Computed values

amorphous InGaZnO4 of low density (5.53 g/cm³), O atom (bonded to 3 In and 1 Zn; 2.76 Å from the defect) at an O vacancy (charge 0; the missing O was bonded to 3 In; nearest metals In at 1.8 Å, In at 2.3 Å, In at 2.3 Å, Ga at 3.6 Å and Zn at 3.6 Å) by LAK on r2SCAN geometries (remark: such values missed their lab check; a learned potential made the glass) → ¹⁷O quadrupolar coupling constant C_Q 3.05 MHz